Computed values

| Compound | Symmetry | System | Theory | Remark | net magnetic moment μ [μB/atom] |
|---|---|---|---|---|---|
| GdAg2 | #139 | (101) facet, d_slab = 13.7 Å | HSE06 hybrid DFT | - | 2.48 |
| CaFeO2Cl | #12 | (100) facet, d_slab = 9.4 Å | HSE03 | not the ground state | 0.80 |
| Rh4Co | C2/m | (001) surface, 16.8 Å film | r2SCAN meta-GGA | - | 0.81 |
| KNaPuCl6 | #8 | - | DFT (PBEsol) | - | 0.44 |